Computed values

- substrate-free HfO2 film 5 cation layers thick, cut parallel to the (111) plane of the monoclinic P21/c crystal, H2O adsorbed on both faces, 2 per 49 Å² on each: r2SCAN on r2SCAN+rVV10 geometries (remark: the same calculation in r2SCAN+rVV10 missed its lab check) surface formation energy (mean of both faces, relative to the crystal and free H2O at 0 K) 0.4 J/m^2, average adsorption energy E_ads per H2O molecule, referenced to the clean slab (negative if favourable) -1.684 eV